First-principles data

Ti-Ta-W-Pt compound TiTaWPt (P4mm)
functional: vdW-DF2
calculated band gap: 0.00 eV

Rb₂K₃AgO₂Te (Pmm2), (100) in-plane biaxial strain of +2%
functional: HSE06
calculated band gap: 2.52 eV

Au₈SF₆ (R3̄)
functional: B3LYP+SOC
calculated band gap: 1.53 eV

PtZn3 (I4/mmm)
functional: r²SCAN
calculated band gap: 0.00 eV

Co-Al compound CoAl₇ (P2/m)
functional: HSEsol+SOC
calculated band gap: 0.00 eV

strontium calcium bromide (SrCaBr₄) (Cmmm), lattice parameters set to SrCaCl₄ values
functional: r2SCAN+SOC
calculated band gap: 5.12 eV

Zn-Y-Pd compound ZnYPd₂ (P4/mmm)
functional: r2SCAN+rVV10
calculated band gap: 0.00 eV

BaYAgSTeSe (Cmc2₁)
functional: PBEsol
calculated band gap: 0.92 eV